DFT results

At the r²SCAN+rVV10 level, an O dangling bond (backed by three Hf) with F in place of the O near the interface of amorphous HfO2 on monolayer WS2 (1.9 Å into the amorphous HfO2 from interface 1) (remark: one site in one model; shallow levels aren't counted) shows a stable net charge for a Fermi energy anywhere between the band edges of the WS2 monolayer of 0.00 e.